First-principles data

When the (102) surface of Ba2CuF6 (barium copper fluoride) (I4/mmm, no. 139) (terminated by a half layer of F, with Ba beneath) is calculated with r2SCAN, the local magnetic moment of the topmost Cu atoms is 0.70 μB.

When the vacancy-lanthanum pair (VAl–LaAl) in sapphire (Al2O3) is calculated with HSE06 (remark: La_Al–v_Al(0) can rearrange into a lower defect; the host may rearrange around La_Al–v_Al(0); La_Al–v_Al can rearrange into a lower defect), the net spin magnetic moment ms at defect charge 0 is 1 μB.

We ran r2SCAN on ordered Sr1.5Ca0.5Ge(010) surface (Ibam, no. 72) (Sr-terminated, with Ge beneath) and found that its mean of the two principal surface stresses (tension positive) is 0.9 N/m.

We ran r²SCAN+rVV10 with HSE06 band edges on fluorine at the selenium position (FSe) in Sc2GeSe4 (Fd-3m, no. 227) and found that its unpaired electron number in the q = +1 state is 0.00 and its unpaired electron number in the q = 0 state is 1.

We ran r2SCAN on intermetallic Ru2Zn3Sn2(001) surface (Pnma, no. 62) (Sn-terminated, with Zn beneath) and found that its mean of the two principal surface stresses (tension positive) is 1.4 N/m.

We ran r2SCAN on a dilute Si solute in perovskite SrIrO3 (Pnma) (remark: it replaces Ir) and found that its E_sol at the solubility limit is 2.27 eV and its solute relaxation volume is -11.7 Å³ per solute atom.

We ran r²SCAN with HSE06 band edges on a native germanium interstitial (Ge_{i}) in GeS2 (I-42d, no. 122) (in the growth regime where the defect forms most readily) and found that its formation energy for EF in the middle of the band gap is 2.07 eV.

We ran HSE06 on a native lutetium interstitial (Lu_{i}) in LuBi3O6 (lutetium bismuth oxide) (R-3, no. 148) and found that its (3+/+) transition level above the valence band is 2.15 eV and its (3+/+) transition level below the conduction band is 1.30 eV.

We ran HSE06 on the (100) surface of CaTi5O11 (calcium titanium oxide) (Pnma, no. 62) (terminated by 2 O, with 2 Ti and 3 O beneath, from the bulk band edges) and found that its electron affinity (EA) is 3.20 eV.

We ran HSE06 on nitrogen at the oxygen position (NO) in ordered Mg0.75Cd0.125Zn0.125O (P4/mmm, no. 123) (Wyck. 2f, x/a = 0, y/b = 0.5, z/c = 0) and found that its (0/−) acceptor level above the valence band is 0.86 eV and its (0/−) acceptor level below the conduction band is 2.11 eV.

When magnesium at the sodium position (MgNa) in NaCa2Si3O8(OH) (P-1, no. 2) is calculated with r²SCAN with HSE06 band edges (remark: further charges may be stable), the (+/−) transition level above the valence band is 6.11 eV and the (+/−) transition level below the conduction band is 0.65 eV.

When ThHTeI (R3m, no. 160) is calculated with r²SCAN+rVV10, the ΔHf is -1.26 eV atom⁻¹.

When Sb vacancy in Ba3Sb2S7 (C2/c) (site 8f at 0.23 0.03 0.99, in the growth that favours it most) is calculated with r²SCAN+rVV10 with HSE06 band edges (remark: further charges may be stable), the defect formation energy of the +2 charge state for EF at the valence band edge is -0.09 eV, the defect formation energy of the +1 charge state for EF at the valence band edge is 0.02 eV and the defect formation energy of the -1 charge state for EF at the valence band edge is 2.77 eV.

When copper at the beryllium position (CuBe) in B3 BeS is calculated with r²SCAN with HSE06 band edges (remark: further charges may be stable), the (0/−) acceptor level above the valence band is 2.07 eV and the (0/−) acceptor level below the conduction band is 2.02 eV.

When the (100) surface of ZnS2 (zinc sulfide) (Pa-3, no. 205) (S-terminated, with Zn beneath, from the bulk band edges) is calculated with HSE06, the electron affinity (EA) is 3.19 eV.

We ran r²SCAN with HSE06 band edges on V on Mg's site in wurtzite-derived Mg2SbN3 (Cmc21) (remark: further charges may be stable) and found that its unpaired electron number in the q = +3 state is 0.00, its unpaired electron number in the q = +2 state is 1 and its unpaired electron number in the q = +1 state is 2.